Computed values

Calculations on Gd2W2O7 (space group I41/a) with r2SCAN+U yield a me* (DOS) of 1.0 m0, a conduction-band effective DOS at 300 K of 2.6e+19 cm⁻³, an energy of the next same-spin conduction band above the lowest conduction band of 0.42 eV, an energy of the opposite-spin conduction band minimum above the CBM of 0.97 eV, a hole effective mass of 1.9 m0 and a DOS effective mass m*_DOS (holes) of 3.7 m0. Calculations on Ba2Au3InAl4 (space group P-4m2) with DFT (r2SCAN) yield a volume-normalized absorption cross section of a small nanosphere in water (400–700 nm) of 21 μm²/μm³ and a volume-normalized absorption cross section of a small nanosphere in water (700–1350 nm) of 5.7 μm²/μm³. With DFT (r2SCAN), we obtain for YZr2N3 (space group I4/mmm) a luminous transmittance of a 10 nm thick film of 83 %, a spectral width of the hyperbolic regime of 0.00 eV and an average imaginary part of the interband relative permittivity (800–2500 nm) of 12. With DFT (r2SCAN), we obtain for HoMn2 (space group Fd-3m) a manganese electric field gradient (Vzz) of -2.03 ×10²¹ V/m², an EFG asymmetry parameter η at the Mn site of 0.96, a size of the Mn NMR quadrupolar coupling CQ of 16.2 MHz and a frequency of the uppermost Mn NQR line of 4.31 MHz. Calculations on defect chalcopyrite MnGa2S4 with DFT (r2SCAN) yield a me* (DOS) of 2.6 m0, a conduction-band effective DOS at 300 K of 1e+20 cm⁻³, an energy of the next same-spin conduction band above the lowest conduction band of 0.08 eV, a hole effective mass of 2.6 m0, a DOS effective mass m*_DOS (holes) of 3.8 m0 and a Nv at 300 K of 1.9e+20 cm⁻³. With DFT (r2SCAN), we obtain for KOsF8 (space group P4/nmm) an occupation n_3p per K atom of 6.0, an occupied K 3p band center relative to the valence band maximum of -10.03 eV, an occupation n_5d per Os atom of 4.4, an occupied Os 5d band center relative to the valence band maximum of -6.26 eV, an occupation n_2p per F atom of 5.4 and an occupied F 2p band center relative to the valence band maximum of -2.89 eV. Calculations on Ba3LaS4 (space group Cmmm) with r2SCAN+rVV10 yield a mean Ba Bader volume of 27.5 Å^3, a mean La Bader volume of 23.3 Å^3 and a mean S Bader volume of 34.1 Å^3. With DFT (r2SCAN), we obtain for ThOs2Si2 (space group I4/mmm) a reflectance (λ = 450 nm) of 40 %, a reflectance (λ = 550 nm) of 40 %, a reflectance (λ = 633 nm) of 36 % and a reflectance (λ = 650 nm) of 37 %. With DFT (r2SCAN), we obtain for Ca3Pd2Pt (space group Cmmm) a V/N of 21.2 Å^3/atom. Calculations on AcScTeO6 (space group P312) with DFT (r2SCAN) yield an occupation n_5s per Te atom of 0.7, an occupied Te 5s band center relative to the valence band maximum of -8.42 eV, an occupation n_5p per Te atom of 1.2, an occupied Te 5p band center relative to the valence band maximum of -4.67 eV, an occupation n_2p per O atom of 4.9 and an occupied O 2p band center relative to the valence band maximum of -1.75 eV. With hybrid DFT (HSE06), we obtain for Ga(NH3)3F3 (space group P21/c) a computed energy gap of 7.02 eV. Calculations on Fe2Pd (space group Fd-3m) with DFT (r2SCAN) yield a shortest Fe–Fe distance of 2.40 Å and a minimum iron–palladium bond distance d_min of 2.82 Å.